Calculations on Y2Ni5Cu5 (Pmmm) with r2SCAN yield a real dielectric function ε1(633 nm) of -5.2 and an imaginary part of the relative permittivity at 633 nm of 18.
With r2SCAN, we obtain for PbTaS2 (P63/mmc) a real dielectric function ε1(633 nm) of 2.8 and an imaginary part of the relative permittivity at 633 nm of 8.5.
With r2SCAN, we obtain for CeAu3Al7 (R-3c) a real dielectric function ε1(633 nm) of 4.5 and an imaginary part of the relative permittivity at 633 nm of 31.
Calculations on Ni2PdZn8 (C2/m) with r2SCAN yield a real dielectric function ε1(633 nm) of -4.3 and an imaginary part of the relative permittivity at 633 nm of 17.
Calculations on PdGeSe (Pca21) with r2SCAN yield a real dielectric function ε1(633 nm) of 18 and an imaginary part of the relative permittivity at 633 nm of 31.
With r2SCAN, we obtain for VCrC2 (R-3m) a real dielectric function ε1(633 nm) of 9.0 and an imaginary part of the relative permittivity at 633 nm of 28.
With r2SCAN, we obtain for Sc4Sn3 (I-43d) a real dielectric function ε1(633 nm) of 0.20 and an imaginary part of the relative permittivity at 633 nm of 20.
Calculations on Y2MnAl3 (P63/mmc) with r2SCAN yield a real dielectric function ε1(633 nm) of -0.19 and an imaginary part of the relative permittivity at 633 nm of 22.
Calculations on BaRhO3 (P63/mmc) with r2SCAN yield a real dielectric function ε1(633 nm) of 5.3 and an imaginary part of the relative permittivity at 633 nm of 0.63.
With r2SCAN, we obtain for Sr2Pd2Si (C2/c) a real dielectric function ε1(633 nm) of -3.8 and an imaginary part of the relative permittivity at 633 nm of 14.
Calculations on HfZrMnRh (P4mm) with r2SCAN yield a real dielectric function ε1(633 nm) of 6.4 and an imaginary part of the relative permittivity at 633 nm of 21.
Calculations on VH2 (I4/mmm) with r2SCAN yield a real dielectric function ε1(633 nm) of 5.0 and an imaginary part of the relative permittivity at 633 nm of 22.
Calculations on TiSnS4 (P2/m) with r²SCAN+rVV10 yield a real dielectric function ε1(633 nm) of 10 and an imaginary part of the relative permittivity at 633 nm of 8.6.
With r2SCAN, we obtain for MgHfPdIn (F-43m) a real dielectric function ε1(633 nm) of -1.4 and an imaginary part of the relative permittivity at 633 nm of 11.
With r2SCAN, we obtain for Ba2MgAg2 (P4/mbm) a real dielectric function ε1(633 nm) of -8.8 and an imaginary part of the relative permittivity at 633 nm of 8.3.
Calculations on La2Ir2Al (C2/c) with r2SCAN yield a real dielectric function ε1(633 nm) of 0.61 and an imaginary part of the relative permittivity at 633 nm of 18.
Calculations on BaCdBi2 (I4/mmm) with r²SCAN+rVV10 yield a real dielectric function ε1(633 nm) of 12 and an imaginary part of the relative permittivity at 633 nm of 9.6.
Calculations on TlAg3MnSe4 (P-43m) with r²SCAN+rVV10 yield a real dielectric function ε1(633 nm) of 2.6 and an imaginary part of the relative permittivity at 633 nm of 4.5.
With r2SCAN, we obtain for Mg5Pd2ZnIn2 (P4/mbm) a real dielectric function ε1(633 nm) of -24 and an imaginary part of the relative permittivity at 633 nm of 15.
With r2SCAN, we obtain for Sc2FeRu3 (R-3m) a real dielectric function ε1(633 nm) of -12 and an imaginary part of the relative permittivity at 633 nm of 36.
With r2SCAN, we obtain for La2NiPt (P21/m) a real dielectric function ε1(633 nm) of -2.7 and an imaginary part of the relative permittivity at 633 nm of 20.
Calculations on Sr2RhAu3Ga4 (P-4m2) with r2SCAN yield a real dielectric function ε1(633 nm) of -12 and an imaginary part of the relative permittivity at 633 nm of 16.
With r2SCAN, we obtain for La2Rh4CuSn3 (P-4m2) a real dielectric function ε1(633 nm) of -3.1 and an imaginary part of the relative permittivity at 633 nm of 18.
Calculations on La2Pt4Zn3Ge (P-4m2) with r2SCAN yield a real dielectric function ε1(633 nm) of -3.1 and an imaginary part of the relative permittivity at 633 nm of 16.
With r2SCAN, we obtain for ScPd2Al (P4/mmm) a real dielectric function ε1(633 nm) of -5.8 and an imaginary part of the relative permittivity at 633 nm of 6.9.
Calculations on Sc4Rh2PtZn (R-3m) with r2SCAN yield a real dielectric function ε1(633 nm) of -4.7 and an imaginary part of the relative permittivity at 633 nm of 8.7.
Calculations on ScPd2In2 (P-3m1) with r2SCAN yield a real dielectric function ε1(633 nm) of 2.6 and an imaginary part of the relative permittivity at 633 nm of 21.
With r2SCAN, we obtain for ZnGa5 (P4/mmm) a real dielectric function ε1(633 nm) of -62 and an imaginary part of the relative permittivity at 633 nm of 18.
With r2SCAN, we obtain for CuAg3Au4 (I4/mmm) a real dielectric function ε1(633 nm) of -13 and an imaginary part of the relative permittivity at 633 nm of 2.9.
Calculations on Ba2Ag4ZnGa3 (P-4m2) with r2SCAN yield a real dielectric function ε1(633 nm) of -11 and an imaginary part of the relative permittivity at 633 nm of 16.
With r2SCAN, we obtain for LaPtIn6 (P4/mmm) a real dielectric function ε1(633 nm) of -2.3 and an imaginary part of the relative permittivity at 633 nm of 28.
With r2SCAN, we obtain for La4Sc (I4/mmm) a real dielectric function ε1(633 nm) of -11 and an imaginary part of the relative permittivity at 633 nm of 23.